compound, case, theory, remark, initial-state O 1s binding-energy shift (relative to its element's mean in the defect-free film) [eV], initial-state O 1s binding-energy shift (relative to the same atom without the defect) [eV]
amorphous InGaZnO4 of low density (5.53 g/cm³), "O atom (bonded to 2 In and 1 Zn; 3.09 Å from the defect) at an O vacancy (charge +2; the missing O was bonded to 3 In and 1 Zn; nearest metals In at 2.2 Å, In at 2.4 Å, In at 2.8 Å, In at 3.3 Å and Zn at 3.5 Å)", r²SCAN, "not checked against measurements; a learned potential made the glass; includes a lasting rearrangement of the glass; without the cell's charged background, about 0.2 eV higher per unit of positive charge; with the core hole its sign may differ", -0.02, 0.17